Computed values

crystal	space group	functional	result
cubic yttrium nickel germanide (Y3Ni6Ge2)	Im-3m, #229	r2SCAN	cell volume per atom 15.5 Å3/atom
orthorhombic SnBa2TeS5	Cmc21, #36	r²SCAN+rVV10	Vzz(Sn) -7.85 ×10²¹ V/m²; EFG asymmetry parameter η at the Sn site 0.83; Vzz(Te) -71.3 ×10²¹ V/m²; EFG asymmetry parameter η at the Te site 0.16
triclinic C24H34N2O12	P-1, #2	r²SCAN+rVV10	valence-band separation Ev1 − Ev2 0.21 eV
tetragonal ScPd14Au intermetallic	P4/mmm, #123	r2SCAN	average volume of scandium atoms by Bader partitioning 9.7 Å3; average volume of palladium atoms by Bader partitioning 15.5 Å3; average volume of gold atoms by Bader partitioning 17.0 Å3
orthorhombic sodium plutonium oxide (NaPuO3)	Pnma, #62	r2SCAN	density of states effective mass for electrons 1.8 mₑ; conduction band effective density of states Nc at 300 K 6.2e+19 cm⁻³; energy separation to the next conduction band of the same spin 0.00 eV; energy of the opposite-spin conduction band minimum above the CBM 0.83 eV; hole effective mass mp* 2.6 mₑ; valence-band density-of-states effective mass 1.8 mₑ
Pd5Cu4Al	P4/mmm	r2SCAN	optical reflectivity R at 450 nm 56 %; optical reflectivity R at 550 nm 61 %; optical reflectivity R at 633 nm 65 %; optical reflectivity R at 650 nm 66 %
tetragonal Sr5Si2Sb	I4/mcm, #140	r2SCAN	volume scaling exponent of the magnetic moment -0.11; bulk modulus under hydrostatic loading 35.1 GPa
tetragonal barium manganese sulfide (Ba3MnS5)	I4/mcm, #140	r²SCAN+SOC	magnetocrystalline anisotropy constant -0.25 MJ/m³; anisotropy energy E_ani -0.38 meV per magnetic atom
rhombohedral nickel iridium fluoride (NiIrF6)	R-3, #148	r²SCAN+U	volume magnetization μ0M 0.36 T
monoclinic strontium calcium tin sulfide (SrCa2SnS4)	P2/m, #10	r²SCAN+rVV10 shifted to the HSE06 gap	long-wavelength limit of the optical refractive index n∞ 2.47; electronic dielectric constant 6.09; real part of the complex refractive index at 589 nm 2.65; static electronic birefringence 0.034; Δn(589 nm) 0.042; absorption threshold for vertical transitions at α = 1 μm⁻¹ 2.80 eV
hexagonal zinc molybdenum nitride (ZnMoN2)	P63mc, #186	r2SCAN	G 125 GPa; Young modulus 323 GPa; negative ratio of transverse to axial strain 0.29; density 7.49 g/cm3; bulk modulus under hydrostatic loading 253 GPa; elastic anisotropy index Aᵁ 1.3
ZrCoZnAl	F-43m	r2SCAN	electron occupation of the 3p subshell per aluminum atom 2.8; EF-referenced center of mass of the occupied Al 3p partial DOS -3.49 eV
triclinic BiSbP	P-1, #2	HSE06	calculated band gap including spin-orbit coupling 0.00 eV
tetragonal ordered ScAs0.5P0.5	P4/mmm, #123	r2SCAN	width of the energy range where the principal components of Re ε differ in sign 0.00 eV; mean interband ε″ (800–2500 nm) 7.8
triclinic C14H16Cl2PtS2	P-1, #2	r²SCAN+rVV10 shifted to the HSE06 gap	long-wavelength limit of the optical refractive index n∞ 1.85; electronic dielectric constant 3.43; real part of the complex refractive index at 589 nm 1.90; static electronic birefringence 0.206; Δn(589 nm) 0.229; reciprocal dispersive power 25
monoclinic Pd8ZnIn2 intermetallic	C2/m, #12	r2SCAN	interband ε2 at 3 eV 10; interband ε2 at 5 eV 5.7